SnP5, ultrathin sheet / GGA-PBEsol / calculated bandgap 0.00 eV
Al3As2Sb (C222) / GGA-PBEsol / volume per atom 24.9 Å³/atom
PdPtSbI (P3m1, no. 156) / r²SCAN / D(E) averaged from about 0.2 eV below to about 0.2 eV above EF 0.431 states/eV per atom / Fermi velocity averaged over the Fermi surface 4.719 10⁵ m/s
CdZn2S3 (Imm2, no. 44), under biaxial strain of -0.5% in the (100) plane / GGA-PBE / cell parameter a 3.958 Å / lattice constant b 11.82 Å / unit-cell edge length c 5.600 Å / crystallographic density Dx 4.299 g/cm3 / ⟨dNN⟩ 2.383 Å / shortest S nearest-neighbour distance 2.349 Å
GeSi4C5 (R3m, no. 160) / GGA-PBE / formation energy -0.13 eV/atom
YScGa2N4 (R-3m, no. 166) / WC / electron effective mass 0.44 m0
KLaSn2O6 (P4/mmm, no. 123), -1% uniaxial strain parallel to [001] / CHGNet 0.3.0+D3(BJ) (machine-learned potential) / volume per atom 13.6 Å³/atom
Ba2CoNiTe4 (P4mm) / GGA-PBEsol / D(E) averaged from about 0.2 eV below to about 0.2 eV above EF 0.621 states/eV per atom / largest atomic spin magnetic moment 0.000 Bohr magnetons
tetragonal perovskite PbTiO3 / GGA-PBEsol (remark: doubtful: it relaxed to a cell whose proportions differ from the given one's by over 8%) / calculated bandgap 1.64 eV
PdSeS (Pca21), -0.8% biaxial strain in the (001) plane / rev-vdW-DF2 / average in-plane normal stress (+ tensile, − compressive) -0.892 GPa
RhBi (P63/mmc, no. 194), at the lattice parameters of PtBi / CHGNet 0.3.0 (machine-learned potential) (remark: without LO-TO splitting) / highest phonon wavenumber at q = 0 (without LO–TO splitting) 128 cm^-1
MgZnO2 (P3m1, no. 156) / PBE+D3(BJ) / volume per atom 12.0 Å³/atom